Simulation summary

## hexagonal Ti8Ge3N6 (space group P-6m2)
r2SCAN results
E_form: -1.5 eV/atom

## tetragonal MnAuHg (space group I4mm)
r2SCAN results
E_form: -0.1 eV/atom

## rutile niobium dioxide (space group P4_2/mnm)
r2SCAN results
E_form: -2.7 eV/atom
experimental value: formation enthalpy -797 kJ/mol (rutile type)

## tetragonal Li2WO4 (lithium tungstate) (space group I-42d)
r2SCAN results
E_form: -2.4 eV/atom
experimental value: Li2WO4 (R-3): formation enthalpy -1603 kJ/mol

## rhombohedral Zr5HgC4 (space group R-3m), no spin
r2SCAN results
E_form: -0.9 eV/atom

## monoclinic CuMgBeAlS4 (space group Pc)
r2SCANh results
E_form: -1.2 eV/atom

## tetragonal Li2LaScO4 (space group I-42m)
HSE06 results
E_form: -2.9 eV/atom

## V4Pd2C3 (space group P-3m1)
r2SCAN results
E_form: -0.5 eV/atom

## Zr4AlN2 (space group Cmcm)
r2SCAN results
E_form: -1.3 eV/atom

## triclinic Li9In2N5 (space group P-1)
r2SCAN results
E_form: -0.4 eV/atom

## rhombohedral YBiSc2(BO3)4 (space group R-3)
r2SCAN results
E_form: -3.0 eV/atom

## monoclinic WAl3 (space group C2)
r2SCAN results
E_form: -0.1 eV/atom

## triclinic RbSeS (space group P-1)
r2SCAN+rVV10 results
E_form: -0.8 eV/atom

## orthorhombic SrBi2Se4 (space group Imma)
r2SCAN+rVV10 results
E_form: -0.9 eV/atom

## LaNd2O4 (space group R-3m)
r2SCAN results
E_form: -3.4 eV/atom

## RbCa6Nb16O32 (space group P2)
r2SCAN results
E_form: -2.8 eV/atom

## W3Ru3C (space group Fd-3m)
r2SCAN results
E_form: 0.1 eV/atom

## trigonal Hf3TaFe8 (space group P3m1)
r2SCAN results
E_form: -0.2 eV/atom

## tetragonal Ta3Mo2Sb2 (space group I4/mmm)
r2SCAN results
E_form: -0.1 eV/atom

## triclinic LiNd3CuHf(SO4)4(TeO3)4 (space group P1)
r2SCAN+U results
E_form: -2.1 eV/atom

## trigonal MgTiTeO6 (space group P312)
r2SCAN results
E_form: -2.3 eV/atom

## LiYH4 (space group P-42c)
r2SCAN results
E_form: -0.5 eV/atom

## alpha-copper nitrate
r2SCAN+U results
E_form: -0.5 eV/atom
experimental value: Cu(NO3)2 (phase not stated): formation enthalpy -302.9 kJ/mol (298 K)

## trigonal Ga4Se3S (space group P3m1)
HSE06 results
E_form: -0.7 eV/atom